Simulation summary

a-Si3N4 surface at coverages of 4.3 nm⁻² for NH2 and 4.3 nm⁻² for NH, etch step (*N)3Si(NH2) + HF(g) + NH3(g) → (*N)2SiF(NH2) + *NH + NH3(g) (HF breaking the Si-N back bond, with NH3 as the proton's relay), surface Si with pre-reaction bonds to N of 1.72, 1.75, 1.77 and 1.77 Å, of which the 1.77 Å one breaks, lateral cell area 1.16 nm²
functional: transition-state theory on r2SCAN+rVV10
remark: this method missed its lab check on barriers; its edge-sharing tetrahedra may be unusually reactive; one patch of a glass that a learned potential made; one site of one small amorphous model; the surface is metastable, as it has a lower form
log10 of the rate constant of crossing the barrier in s⁻¹ (from the adsorbed state, 25 °C): -22.0
log10 of the rate constant of crossing the barrier in s⁻¹ (from the adsorbed state, 250 °C): -7.8
log10 of the rate constant of crossing the barrier in s⁻¹ (from the adsorbed state, 600 °C): -0.3

Si(100)-(2×1):H, one H per surface dimer atom, reaction Si-H* + MoO2Cl2 → Si-MoO2Cl* + HCl (ligand exchange on a hydrogen-ended surface), slab model with a 1.18 nm² lateral cell
functional: transition-state theory on HSE06-D3(BJ)//r2SCAN+rVV10
remark: not checked against measurements
log10 of the rate constant of crossing the barrier in s⁻¹ (from the adsorbed state, 300 °C): 2.5
log10 of the rate constant of crossing the barrier in s⁻¹ (from the adsorbed state, 400 °C): 4.1

α-cristobalite SiO2(101) with single silanols (one OH per surface Si) at 4.9 per nm², reaction O-SiPh(OMe)2* + H2O → O-Si(OH)(OMe)2* + C6H6 (co-reactant's ligand exchange; following O-H* + SiPh(OMe)3 → O-SiPh(OMe)2* + MeOH; the grafted Si is bonded to one O of the surface), slab model with a 1.63 nm² lateral cell
functional: transition-state theory on rev-vdW-DF2//r2SCAN+rVV10
remark: r2SCAN+rVV10 missed its lab check on barriers
log10 of the rate constant of crossing the barrier in s⁻¹ (from the adsorbed state, 300 °C): -3.9
log10 of the rate constant of crossing the barrier in s⁻¹ (from the adsorbed state, 400 °C): -1.4

H-covered Si(001)-2×1, with its top layer of Ge, reaction H* + H* → H2(g) (recombinative desorption) with one atom from each of two neighbouring top atoms that aren't dimerised (GeH-H and GeH-H), slab model with a 2.36 nm² lateral cell
functional: transition-state theory on rev-vdW-DF2//r2SCAN+rVV10
remark: r2SCAN+rVV10 missed its lab check on barriers; a lower path may exist
log10 of the rate constant of crossing the barrier in s⁻¹ (400 °C): -0.1
log10 of the rate constant of crossing the barrier in s⁻¹ (600 °C): 3.2
log10 of the rate constant of crossing the barrier in s⁻¹ (800 °C): 5.3
log10 of the rate constant of crossing the barrier in s⁻¹ (1000 °C): 6.7

amorphous InGaZnO4 with an areal OH density of 6.9 groups/nm², reaction O-SiH3* + H2O → O-SiH2(OH)* + H2 (co-reactant's ligand exchange; following O-H* + SiH3(NiPr2) → O-SiH3* + HNiPr2; the grafted Si is bonded to one O of the surface), slab model with a 1.16 nm² lateral cell
functional: transition-state theory on rev-vdW-DF2//r2SCAN+rVV10
remark: r2SCAN+rVV10 missed its lab check on barriers; a higher saddle may lie on the way; one patch of a glass that a learned potential made; the barrier may be largely the molecule's release from another site
log10 of the rate constant of crossing the barrier in s⁻¹ (from the adsorbed state, 300 °C): 1.3
log10 of the rate constant of crossing the barrier in s⁻¹ (from the adsorbed state, 400 °C): 3.0

otherwise hydrogen-covered 4H-SiC(000-1), reaction CH3* → CH2* + H* (decomposition of an adsorbed fragment; the group's H moves to a surface C atom that is two bonds from its site) at two neighbouring top atoms (C-CH3 and bare C), slab model with a 0.98 nm² lateral cell
functional: transition-state theory on rev-vdW-DF2//r2SCAN+rVV10
remark: r2SCAN+rVV10 missed its lab check on barriers
log10 of the rate constant of crossing the barrier in s⁻¹ (1100 °C): 9.0
log10 of the rate constant of crossing the barrier in s⁻¹ (1350 °C): 9.7
log10 of the rate constant of crossing the barrier in s⁻¹ (1600 °C): 10.1